DFT results

Q: What does HISS give for N on O's site in amorphous InGaZnO4 (cooled at 270 K/ps) (at an O site originally bonded to Zn at 2.00 Å, Zn at 2.00 Å, In at 2.09 Å, Ga at 2.26 Å, Fermi level at the conduction band minimum, against ½N2 and ½O2) (remark: a learned potential made the glass; not checked against measurements, and a related check on crystals missed; a single hole may be bound too weakly; one site in one model)?
A: The defect formation energy, q = 0 is 4.30 eV.

Q: What does r²SCAN+rVV10//rev-vdW-DF2 give for Ru(cyclo[CCHCHCHCHCH])(chd) adsorbed on Ru(10-15) (chd: 1,3-cyclohexadiene) (remark: the same calculation in rev-vdW-DF2 missed its lab check)?
A: The formation energy (reference species: Ru(s), CH4(g), H2(g)) is 9.45 eV.